compound, case, theory, remark, ionization potential (IP) [eV]
cadmium bromide, "free-standing 2D crystal, bilayer, 0° twist, Br atop Br", LDA, -, 7.3
NiO2, "sheet, two layers, parallel, O over Ni", r²SCAN+D3(BJ), -, 8.6
ZrSeHI, "sheet, two layers, parallel, Se over Zr", HSEsol, doubtful, 3.3
NbS2H, free-standing 2D crystal, r²SCAN+rVV10, -, 6.9
MgSnSi2O6, "free-standing 2D crystal, two monolayers in the same orientation, tin above magnesium", LDA, doubtful, 3.0
boron monoselenide, "free-standing 2D crystal, bilayer, 180° twist, Se on top of Se", HSE06+D3, -, 6.1
Po2Bi2S, "free-standing 2D crystal, two monolayers in the same orientation, polonium above sulfur", PBEsol+D3, -, 4.8
Po3Bi2, free-standing 2D crystal, HSEsol, -, 5.2
PbZnSeTe, "free-standing 2D crystal, 180°-twisted bilayer, Se-on-Zn stacking", HSE06+D3, doubtful, 5.7
Pb2Bi2S5, "free-standing 2D crystal, bilayer, 180° twist, S on top of S", HSE06, "doubtful: the run may have ended in a false, metastable or unconverged electronic or spin state", 6.5